First-principles data

TbFeC2 (space group Amm2) was studied in r²SCAN, quasi-harmonic to first order, where its r²SCAN orientation-averaged coefficient of linear thermal expansion at 300 K equals 6.8 ppm/K, its mean linear CTE (300–1000 K, r2SCAN) equals 7.6 ppm/K, its Grüneisen γ (300 K, r²SCAN) equals 1.17 and its (∂P/∂T)_V at 300 K (r2SCAN) equals 2.90 MPa/K.